Relaxed structures from a DFT study of the gas-phase ligand exchange TaCl5 + Ga(CH3)3 → Ta(CH3)Cl4 + Ga(CH3)2Cl

They can include metastable forms and fragments. Learned potentials proposed many of the starting structures.

The products' complex (3 C, 5 Cl, 1 Ga, 9 H and 1 Ta atoms, singlet), relaxed in ωB97X-D3(BJ):
19
pbc="F F F"
Ta -2.002 0.993 -0.225
Cl -0.534 -0.554 -1.582
Cl -3.701 0.528 -1.654
Cl -3.19 2.28 1.215
Cl 0.058 1.201 1.259
Cl -0.902 2.673 -1.414
Ga 1.373 -0.113 -0.216
C 2.486 1.12 -1.231
H 1.883 1.943 -1.636
H 3.272 1.543 -0.585
H 2.974 0.594 -2.066
C 1.718 -1.78 0.736
H 2.114 -2.54 0.044
H 2.466 -1.617 1.528
H 0.807 -2.179 1.202
C -2.152 -0.792 0.994
H -1.276 -1.449 1.012
H -2.388 -0.492 2.027
H -3.008 -1.36 0.591

An intermediate (3 C, 5 Cl, 1 Ga, 9 H and 1 Ta atoms, singlet), relaxed in ωB97X-D3(BJ):
19
pbc="F F F"
Ta -2.133 0.409 -0.583
Cl -3.272 2.056 -1.698
Cl -0.192 1.905 -1.099
Cl -1.53 -0.875 -2.404
Cl -2.175 1.332 1.533
Cl -4.044 -0.806 -0.212
Ga 0.991 0.241 0.028
C 1.533 1.032 1.732
H 0.684 1.522 2.229
H 2.319 1.785 1.568
H 1.939 0.263 2.409
C -0.676 -1.099 0.504
H -0.14 -1.921 0.006
H -1.71 -1.5 0.557
H -0.401 -1.039 1.568
C 2.041 -0.69 -1.333
H 1.417 -0.965 -2.195
H 2.492 -1.606 -0.92
H 2.858 -0.044 -1.69
